First-principles data

1. O_i defect in amorphous In-Ga-Zn oxide, cation ratio In:Ga:Zn = 3:1:2, site forming a peroxide in charge state 0, one O bonded to Ga (1.89 Å) and In (2.25 Å), the other to two In (2.29 and 2.31 Å): HSE06 (relaxed in HSE06) (remark: a learned potential made the glass; not checked against measurements, and a related check on crystals missed; one site in one model) ε(2-/0) − E_v 1.45 eV
2. α-GeSe (Pnma), Ti on Ge's site: DFT-HSE06 (remark: less sure for a partly filled d or f shell; a charge may not be stable; this method missed its lab check) ε(2-/0) − E_v 1.32 eV, E_c − ε(2-/0) 0.04 eV
3. 4H-SiC (P63mc), Er on C's site, on the 2a site with 4 Si neighbours at a mean 1.89 Å: G0W0 from r2SCAN + r2SCAN relaxation energies (remark: the host's gap may be too narrow; not converged with the cell's size; not checked against measurements; 4f levels left out) ε(+/2+) − E_v 2.13 eV
4. 2H-tungsten disulphide (P6_3/mmc, No. 194), N at an interstitial site (N_i): DD-RSH-CAM (remark: a lower state may be missing; this method missed its lab check) acceptor ionization energy (-/0) 0.69 eV, E_c − ε(-/0) 0.93 eV
5. cubic carbon (Fd-3m, No. 227), substitutional Tc (Tc_C), most stable configuration of each charge state: DFT-r2SCAN acceptor ionization energy (-/0) 2.43 eV, shift per unit pressure of the (0/-1) defect level measured from the valence band edge, E_T − E_V 1 meV/GPa, pressure coefficient of the (0/-1) transition level relative to the conduction band, as depth below the CBM 4 meV/GPa
6. CuAu-ordered GaAlAs2 (P-4m2), Zr on Ga's site, an ordered alloy: DD-RSH-CAM (remark: less sure for a partly filled d or f shell; a charge may not be stable; this method missed its lab check) acceptor ionization energy (-/0) 2.00 eV, E_c − ε(-/0) 0.03 eV
7. rutile stannic oxide (P4_2/mnm, No. 136), Ta at an interstitial site (Ta_i): DFT-HSE06 (remark: a lower state may be missing; spin-orbit coupling matters here, and is left out; less sure for a partly filled d or f shell; an unsure finite-size correction; the host's gap may be too narrow; this method missed its lab check) ε(3+/5+) − E_v 2.23 eV, E_c − ε(3+/5+) 0.63 eV
8. beta-trisilicon tetranitride (P6_3/m, No. 176), Mn at the Si position (Mn_Si), most stable configuration of each charge state: DFT-r2SCAN (remark: not checked against measurements) acceptor ionization energy (-/0) 1.38 eV, shift per unit pressure of the (0/-1) defect level measured from the valence band edge, E_T − E_V 20 meV/GPa, pressure coefficient of the (0/-1) transition level relative to the conduction band, as depth below the CBM -6 meV/GPa
9. alpha-Al2O3 (R-3c), Si on Al's site next to a vacancy of Al, in its lowest form at each charge: DFT-HSE06 (remark: not checked against measurements) ε(2-/-) − E_v 1.58 eV, shift per unit pressure of the (-1/-2) defect level measured from the valence band edge, E_T − E_V 5 meV/GPa, pressure coefficient of the (-1/-2) transition level relative to the conduction band, as depth below the CBM 47 meV/GPa
10. added Ru atom in a-Si3N4, mean over the most stable site of each cell: DD-PBE0 on r2SCAN geometries (remark: not checked against measurements; a learned potential made the glass; the guest binds to a flaw of the glass in some cells; charge or spin leaves the guest in some cells; an electronic state is unsure; inside a band) ε(3+/4+) − E_v -0.19 eV
11. substitutional vanadium at the Zr site in free-standing monolayer 1T-ZrSe2: r2SCAN+rVV10+SOC (remark: such values missed their lab check) ε(2-/-) − E_v 0.81 eV, E_c − ε(2-/-) -0.13 eV, position of the -1/-2 defect transition level relative to E_vac -5.02 eV
12. ferroelectric lithium metatantalate, Zn at the Ta position (Zn_Ta): DFT-HSE06 (remark: the host's gap is unsure) ε(2+/3+) − E_v 0.49 eV, E_c − ε(2+/3+) 5.00 eV